DFT results

SCAN+rVV10 predicts that TiRhAs (F-43m) ([111] axis strained by +2%, remaining dimensions unchanged) has a theoretical smallest direct gap of 1.630 eV. vdW-DF-cx gives TlCdFBr2 (P21/m) an electron effective mass of 0.53 m_e. DFT (r2SCAN) gives SrRh2As2 (I4/mmm) (+2.4% uniaxial strain along [001]) a volume of 20.1 Å³/atom. r2SCAN+D4 gives LaLu<sub>3</sub>S<sub>4</sub>F<sub>4</sub> (Imm2) (remark: doubtful: it includes the strain energy of another functional's geometry) an energy of mixing from LaSF and LuSF in the P63/mmc structure of 22.89 meV/atom. Measurements on unstrained GaN (hexagonal, P63mc) find a density of 6.1 g/cm³ (293 K). Measurements on unstrained GaN (wurtzite, P63mc) find a = 3.19, c = 5.189 Å (298 K). DFT (r2SCAN) predicts that wurtzite GaN (uniaxial strain ε = +1.2% along [11-20]) has a lattice constant a of 3.189 Å, a lattice constant c of 5.184 Å, a density of 6.044 g/cm³, a mean distance to the nearest neighbour of 1.951 Å, a shortest distance from Ga to its first shell of neighbours of 1.951 Å and a longest distance from Ga to its first shell of neighbours of 1.957 Å. r2SCAN+D3(BJ) predicts that ZrSnBr<sub>8</sub> (P2) has a formation energy of -1.37 eV/atom. rVV10 predicts that Pd2SeS3 (P-3m1) has a formation energy of -0.30 eV/atom. hybrid DFT (HSE06) gives KLi<sub>2</sub>F<sub>3</sub> (Immm) (+1.6% (010) biaxial strain) a theoretical smallest direct gap of 9.255 eV, an energy relative to the unstrained cell of 1.344 meV/atom and a mean in-plane stress, positive in tension of 1.117 GPa.